Calculated properties

## K$_2$CdTe$_2$ in Ibam, #72
r²SCAN+rVV10 results
3p-projected electron count per K site in the occupied bands: 6.0
band center ε_3p − E$_{VBM}$ of occupied K states: -13.68 eV
4d-projected electron count per Cd site in the occupied bands: 10
band center ε_4d − E$_{VBM}$ of occupied Cd states: -8.07 eV
5s-projected electron count per Te site in the occupied bands: 1.9
band center ε_5s − E$_{VBM}$ of occupied Te states: -9.86 eV